When a neutral Al-on-Fe antisite (site 1 of 2) in UFe8Al4 in C2/m (26-atom cell, from the pure elements) is calculated with MS0 (remark: doubtful: it includes the strain energy of another functional's geometry), the formation energy is -0.02 eV.
When the neutral Ca vacancy in rhombohedral Ca2Rh3As in No. 166 (24-atom supercell) is calculated with SOGGA, the density of states within about 0.4 eV of the Fermi level is 0.666 states/eV per atom.
When Cu4Al4S4TeSe3 in Pm is calculated with PET-MAD-S 1.6 (machine-learned potential), the formation energy is -0.75 eV per atom.
We ran DFT-r2SCAN on an O dopant on a N site in trigonal Ti3CAsN in No. 164 (substitution level 1/8) and found that its lattice constant a is 3.150 Å, its lattice constant c is 16.67 Å, its mean distance from the doped site to its 6 nearest neighbours is 2.207 Å and its change in volume per atom is 0.096 %.
We ran DFT-PBEsol on Nb2RuIr9 in P4/mmm and found that its density of states within about 0.4 eV of the Fermi level is 0.727 states/eV per atom.
When a P dopant on a Te site in hexagonal Sc6OsTe2 in No. 189 (substitution level 1/6) is calculated with DFT-HSE06 (remark: doubtful: it includes the strain energy of another functional's geometry), the substitution energy is -0.56 eV.
We ran DFT-r2SCAN on an orthorhombic Mg4La2PtPd(010) slab in No. 38 (10.7 Å thick film) and found that its mean distance to the nearest neighbour is 2.780 Å, its distance between the film's outermost nuclei is 8.727 Å and its shortest distance between two atoms is 2.655 Å.
We ran r2SCAN+D3(BJ) on InTeI in C2/m and found that its lattice constant a is 15.80 Å, its lattice constant b is 4.402 Å and its lattice constant c is 7.535 Å.
When a neutral Sc-on-Nb antisite defect in tetragonal ScNbSi in No. 139 (30-atom supercell, elemental reference states) is calculated with DFT-PBEsol, the formation energy is 0.15 eV.
We ran MACE-MPA-0 (machine-learned potential) on rhombohedral MgCrO3 in No. 148 (remark: without LO-TO splitting) and found that its highest zone-center phonon is 595 cm⁻¹.
When a monoclinic InGa2BAs4(010) slab in No. 8 (5.9 Å thick film) is calculated with DFT-HSE06, the theoretical band gap is 0.63 eV.
When a neutral In vacancy (site 3 of 4) in In4Ga4Se7Te in Pm (32-atom cell, from the pure elements) is calculated with MACE-MPA-0+D3(BJ) (machine-learned potential), the formation energy is 2.00 eV.